Simulation summary

Q: What does BEEF-vdW on rev-vdW-DF2 geometries give for an ordered monolayer of the thiol C11H24S (R-SH → RS* + ½ H2, R = undecyl) on clean (110) facet of RuAl (remark: not checked against measurements; r2SCAN+rVV10's magnetism here may be an artefact; a small difference, which magnifies errors)?
A: The reaction energy ΔEr per molecule inserted into the monolayer (from 3.19 to 3.99 molecules/nm², negative if downhill) is -2.4 eV and the reaction energy ΔEr per molecule inserted into the monolayer (from 3.99 to 5.32 molecules/nm², negative if downhill) is -1.4 eV.

Q: What does HSE06 on r2SCAN geometries give for an In atom (bonded to 6 O; 3.61 Å from the defect) at an O vacancy with one H 2.8 Å away (charge -1; as H on metal; the missing O was bonded to 3 In; the metals nearest to the vacant site are In at 1.4 Å, Zn at 2.0 Å, Zn at 2.4 Å, In at 2.5 Å and Zn at 3.2 Å) in amorphous indium zinc oxide with an atomic In:Zn ratio of 2:1 (remark: such values missed their lab check, which had only other elements; a learned potential made the glass; the structure isn't a minimum in HSE06; it may ionize in a larger cell; metals trap two of the electrons, and in HSE06 such forms are almost never as stable as charge +1; the sign means little, as η is near 1)?
A: The ¹¹⁵In nuclear quadrupole coupling constant (C_Q) is 170 MHz.

Task: estimate the LAK on r2SCAN geometries result for an O atom (bonded to 3 Ga at 1.85 to 1.89 Å) (the lower in coupling of 2 such) in amorphous gallium zinc oxide with an atomic Ga:Zn ratio of 5:1 (defect-free, quenched sample 7) (remark: such values missed their lab check; a learned potential made the glass).
Answer: C_Q (e²qQ/h) of ¹⁷O 4.62 MHz

Q: What does PBEsol on r2SCAN geometries give for Zn on Nb's site in NbN (space group P-6m2) (remark: not checked against measurements)?
A: The dissolution energy of Zn with elemental bulk Zn and Nb as reference states is 4.06 eV.

Task: estimate the rev-vdW-DF2 result for the band of the Si-O stretch of O bonded to Hf and Si (mixed with the symmetric Hf-O stretch of O bonded to Hf and Si; the highest in wavenumber of 3 such; one mode per cell) at the reacting site after the step O-H* + (O)2HfCl2* → (O)3HfCl* + HCl (earlier: HfCl4 binds at O-H and loses Cl as HCl, then the grafted group loses Cl as HCl to another O-H) on amorphous SiO2 surface with 4.1 OH groups per nm² (1.5 nm² cell) (remark: such values missed their lab check in r2SCAN+rVV10; one small patch, and a learned potential made the glass; the product may have lower forms).
Answer: harmonic frequency 1063 1/cm

Task: estimate the rev-vdW-DF2 result for the band of the C-H stretch of CH3 bonded to N (the highest in wavenumber of 4 such; one mode per cell) at the reacting site after the step Hf(NMe2)4 → Hf(NMe2)3* + NMe2* on Ru(0001) with 0.25 ML of O in hcp hollows, (2×2) (1.0 nm² cell) (remark: the product may have lower forms).
Answer: mean bond length ⟨r⟩ of the stretching bonds 1.100 angstrom

Task: estimate the LC-ωPBE-D3(BJ)/SMD//B3LYP-D4 result for H3PO4-mediated W–O bond scission in the WO3 model cluster WO2(OH)-OWO2OH in water (4 further explicit waters, etchant at 1 mol/L, a path on which the metal first binds the new group) (remark: this method missed its lab check; includes the metal's uptake of water; the metal may hold too few waters; forms with a further bridge, which can be much lower, were left out).
Answer: G_rel of the reactant complex (RC) at 25 °C, with the infinitely separated reactants set to zero -59.0 kJ mol⁻¹, G(first intermediate) − G(separated reactants) at 25 °C (intermediate with the bond intact and a new non-water group on the metal) -24.3 kJ mol⁻¹, ΔG(separated reactants → TS2) at 25 °C (H transfer) -14.7 kJ mol⁻¹, ΔG of the second intermediate vs. separated reactants (bond intact, new ligand other than H2O on the metal, 25 °C) -54.3 kJ mol⁻¹, Gibbs free energy change at 25 °C from the isolated reactants to the third transition state (transfer of hydrogen) -25.8 kJ mol⁻¹ and Gibbs free energy of the third intermediate (bond intact, new non-water ligand on the metal) relative to the separated reactants at 25 °C -47.1 kJ mol⁻¹

Q: What does r²SCAN give for an O atom (bonded to 2 In and 2 Zn; 3.93 Å from the defect) at interstitial H (charge +1; as a hydroxyl; nearest metals Zn at 2.4 Å, Zn at 2.4 Å, Zn at 2.6 Å, In at 2.6 Å and In at 2.9 Å) in amorphous indium zinc oxide with an atomic In:Zn ratio of 1:3 (remark: such values missed their lab check; a learned potential made the glass)?
A: The C_Q (e²qQ/h) of ¹⁷O is 2.28 MHz and the ηQ is 0.10.